| formula | space group | method | N(E) within ~0.2 eV of E_F [states/eV per atom] |
|---|---|---|---|
| Al5Ni2CoRu2 | P4mm | r²SCAN+rVV10 | 0.360 |